## NaAgAl2S2Te2 in C2
LAK results
remark: doubtful: it includes the strain energy of another functional's geometry
alloy formation enthalpy from the I212121 parent compounds AgAlSTe and NaAlSTe: -6.441 meV/atom